crystal & case & method & result & measured \\
\hline
karrooite (MgTi2O5) & +1.8% [010]/[100] shear strain & HSE06 & calculated minimum vertical band gap 4.495 eV & unstrained MgTi2O5 (Cmcm): band gap = 3.6 eV (298 K) \\
Heusler Co2MnGa & - & AM05 & density of states N(E) averaged over approximately E_F ± 0.2 eV 0.566 states/eV per atom; Fermi-surface average of v_F 1.875 10⁵ m/s; spin polarization P close to the Fermi level 74.09 %; highest spin magnetic moment among all atomic sites 2.674 μ_B & ordered moment = 3 μB (L21, for Mn) \\